compound & symmetry & system & method & remark & result & experiment \\
\hline
cubic Cs2SCl6 & Fm-3m & - & AK13 & - & ε_∞ (isotropic average) 2.985; directionally averaged long-wavelength refractive index 1.728; birefringence Δn (n_e − n_o) 0.000 & - \\
cubic LiScAuIn & F-43m & - & PET-MAD-S 1.6 (machine-learned potential) & - & compression modulus 84 GPa & - \\
tetragonal Ba4AsBiO & I4mm & - & DFT (PBEsol) & - & Debye temperature from elastic constants 181.0 K & - \\
tetragonal YHf2NbO8 & I-4 & - & DFT (r2SCAN) & - & cell volume per atom 11.6 A^3/atom & - \\
trigonal BaInP & P3m1 & - & DFT (PBEsol) & - & calculated band gap E_g 0.55 eV & - \\
Bi2S2BrI & Pmm2 & - & HSE06+D3 & - & mass per unit volume 5.617 g cm⁻³; average nearest-neighbor distance 2.859 Å; cell parameter a 4.170 Å; lattice parameter b 5.509 Å; unit cell dimension c 8.864 Å; ⟨d_NN⟩ (Bi site, 6-fold coordination) 2.860 Å & - \\
AgInI4 & I-4 & - & r2SCAN+rVV10 & doubtful: it includes the strain energy of another functional's geometry & formation enthalpy -0.74 eV atom⁻¹ & - \\
trigonal Mg2Al2S3Te2 & P-3m1 & -0.8% equibiaxial strain in (0001) & MACE-MPA-0+D3(BJ) (machine-learned potential) & without LO-TO splitting & ω_max(Γ) 552 1/cm & - \\
trigonal ordered GeS0.5SeTe0.5 & P3m1 & - & rev-vdW-DF2 & - & formation enthalpy -0.12 eV atom⁻¹ & - \\
cubic cadmium(II) selenide & Fm-3m & +1.2% equibiaxial strain in (110) & vdW-DF-cx & - & wavenumber of the lowest-lying optical phonon at the Brillouin zone centre (negative if imaginary) 79.13 1/cm & - \\
trigonal Ta2Mo4C3N3 & P3m1 & - & MACE-MPA-0 (machine-learned potential) & - & formation enthalpy -0.35 eV atom⁻¹ & - \\
rhombohedral ordered In0.8Al0.2N & R3m & - & GW (G₀W₀@r2SCAN) & - & calculated band gap E_g 0.67 eV & - \\
rhombohedral ordered Sb2S1.5Se0.5Te & R3m & [11-20], [1-100] shear strain component = +5.4% & rVV10 & - & energy relative to the unstrained structure 6.259 meV atom⁻¹; τ_shear 1.279 GPa & - \\
cubic MgZrIrIn & F-43m & uniaxially strained by -3% along [110] & TM & - & calculated band gap E_g 0.69 eV & - \\
cubic ordered Hg0.75Cd0.25S & P-43m & - & PET-OMAD-S (machine-learned potential) & - & cell volume per atom 25.2 A^3/atom & - \\
orthorhombic boron nitride & Fmm2 & [100], [010] shear strain component = +3% & evGW0@r2SCAN & - & calculated band gap E_g 5.32 eV & unstrained BN (phase not stated): band gap = 5.9 eV (298 K) \\
rhombohedral ordered Si1.5Ge1.5N4 & R-3m & - & hybrid DFT (HSE06) & - & wavenumber of the lowest-lying optical phonon at the Brillouin zone centre (negative if imaginary) 231.2 1/cm & - \\
HfV2Al3In & Fmm2 & - & DFT (PBEsol) & - & compression modulus 133 GPa & - \\
GaAl2SbP2 & Cm & - & PET-MAD-S 1.6 (machine-learned potential) & - & Voigt–Reuss–Hill shear modulus 39.18 GPa; Hill-averaged Young's modulus 98.48 GPa; ν_H 0.257; empirically estimated Vickers hardness 5.915 GPa; longitudinal wave velocity of the polycrystalline aggregate 5.696 km/s; polycrystalline shear wave velocity 3.258 km/s & - \\
MoB2 & I41/amd & on the lattice of TaB2 & vdW-DF3-opt2 & - & calculated band gap E_g 0.00 eV & unstrained MoB2 (hexagonal, P6/mmm): band gap = 0 eV (metallic, no gap) \\
VRuIrGa & F-43m & - & v2-sregTM & - & magnetic moment per atom 0.25 μ_B/atom & - \\
monoclinic HgGaAlTe2Se2 & C2 & - & vdW-DF-cx & doubtful: it includes the strain energy of another functional's geometry & excess enthalpy over a mechanical mixture of I-4 HgGaAlTe4 and I-4 HgGaAlSe4 8.596 meV atom⁻¹ & - \\
cubic Y6Al2N & Fm-3m & - & DFT (PBEsol) & - & compression modulus 66 GPa & - \\
cubic NbMn4In & F-43m & - & HSE12s & - & wavenumber of the lowest-lying optical phonon at the Brillouin zone centre (negative if imaginary) -37.01 1/cm & - \\
Al4NPAs2 & P-42m & - & GFN1-xTB (tight binding) & - & cell volume per atom 18.9 A^3/atom & - \\
tetragonal Ta2WNi & P4/mmm & - & hybrid DFT (HSE06) & - & cell volume per atom 15.6 A^3/atom & - \\
orthorhombic CaYC4 & Cmmm & - & hybrid DFT (HSE06) & without LO-TO splitting & ω_max(Γ) 1863 1/cm & - \\
V2TiO5 & Cmcm & - & hybrid DFT (HSE06) & doubtful: it includes the strain energy of another functional's geometry & formation enthalpy -2.95 eV atom⁻¹ & - \\
tetragonal K2Na2OSe & P4mm & -0.8% equibiaxial strain in (100) & hybrid DFT (HSE06) & - & calculated lowest direct bandgap 2.874 eV & - \\
rhombohedral thallium bismuth diselenide & R3m & - & BEEF-vdW & - & calculated lowest direct bandgap 0.583 eV & - \\
tetragonal ordered Cs1.5K0.5S & P-4m2 & - & DFT (PBEsol) & - & Debye temperature from elastic constants 127.4 K & - \\
tetragonal Sr3PbO4 & I4mm & - & RPA@r2SCAN & - & formation enthalpy -2.36 eV atom⁻¹ & - \\